DFT results

intermetallic Mg₃Pt₂Au (P4/mmm), +1.5% biaxial strain in the (110) plane, other dimensions held by r2SCAN-L => density of states within about 0.2 eV of the Fermi level 0.269 states/eV per atom, energy relative to the unstrained cell 5.158 meV/atom, mean in-plane stress, positive in tension 3.461 GPa
Al4As3Sb (Pmm2), at 4.5 GPa by DFT (PBEsol) => volume 23.0 Å³/atom